Calculations on C14H14F3NO3 [P-1] with r2SCAN+rVV10 yield a heat of formation of -0.4 eV per atom. With DFT (r2SCAN), we obtain for Au4In4Sr [P42/nmc] a Fermi-level DOS including spin-orbit effects of 0.38 per eV per atom. With DFT (r2SCAN), we obtain for Ag2BaF8Hf [P2/m] a m_e* (DOS) of 0.59 m_e, an effective conduction band density of states (300 K) of 1.2e+19 cm^-3, a gap to the next-higher conduction band of 2.02 eV, a hole effective mass m_h* of 7.7 m_e, an effective hole mass for density of states calculations of 14 m_e and a N_v at 300 K of 1.3e+21 cm^-3. Calculations on Cu4InMn [P63mc] with DFT (r2SCAN) yield a 3d-projected local density of states at the Fermi level per eV per manganese atom of 0.20, a 3d-projected local density of states at the Fermi level per eV per copper atom of 0.079, a 5s-projected local density of states at the Fermi level per eV per indium atom of 0.052 and a 5p-projected local density of states at the Fermi level per eV per indium atom of 0.48. Calculations on Cl6H12N4PtSn [Cmce] with hybrid DFT (HSE06) yield a calculated smallest direct band-gap energy E_g,dir of 3.26 eV, a calculated band gap with SOC of 3.00 eV and a calculated minimum direct band gap with spin-orbit coupling of 3.00 eV. Calculations on PdRh3Te6 [R3] with DFT (r2SCAN) yield a palladium electric field gradient (V_zz) of 0.63 ×10²¹ V/m², a η_Q(Pd) of 0.00, an absolute value of the nuclear quadrupole coupling constant of palladium of 10.0 MHz and a highest nuclear quadrupole resonance frequency of palladium of 3.01 MHz. Calculations on Au3Hf2Ru [P4mm] with DFT (r2SCAN) yield a Fermi-level DOS including spin-orbit effects of 0.20 per eV per atom. With r2SCAN+rVV10, we obtain for OSn [Pmn21] an elastic constant C11 of 113 GPa, an elastic constant C12 of 2.5 GPa, an elastic constant C13 of 16.7 GPa, an elastic constant C22 of 34.1 GPa, an elastic constant C23 of 12.1 GPa and an elastic constant C33 of 18.3 GPa. With DFT (r2SCAN), we obtain for EuLi4N2 [I41/amd] a real part of the dielectric function at 633 nm of 5.3 and an imaginary permittivity ε″ at 633 nm of 2.8. Calculations on C12H14N2O2S4 [P21/c] with r2SCAN+rVV10 yield a m_e* (DOS) of 3.0 m_e, an effective conduction band density of states (300 K) of 1.3e+20 cm^-3, a gap to the next-higher conduction band of 0.06 eV, a hole effective mass m_h* of 7.1 m_e, an effective hole mass for density of states calculations of 11 m_e and a N_v at 300 K of 8.7e+20 cm^-3. Calculations on B2Ru5Sc2Si [P4/mbm] with DFT (r2SCAN) yield an ε″ (interband, 3 eV) of 17 and an ε″ (interband, 5 eV) of 13. With r2SCAN+SOC, we obtain for Ca7N6Si [Pbcn] a spin splitting ΔE_VB of 0.00 meV, a linear-in-k valence-band spin-splitting parameter of 0.00 eV Å, a conduction-band spin splitting of 0.00 meV and a spin-splitting coefficient α_CB of 0.00 eV Å.